Calculated properties

Calculations on HfO4Sr2 (I4/mmm, No. 139) (15 GPa) with HSEsol yield a calculated smallest direct gap of 5.325 eV.
With PBEsol, we obtain for Sr2PtCoSi2 (P-4m2) a density of states within about 0.2 eV of the Fermi level of 0.498 states/eV per atom.
With HSE06+D3(BJ), we obtain for C2H8IN (C2/m, No. 12) (4.5 GPa) (remark: without LO-TO splitting) a highest zone-center phonon of 3207 cm⁻¹.
Calculations on Pb8SSe5Te2 (F222, No. 22) with r²SCAN0 yield a calculated band gap of 1.47 eV.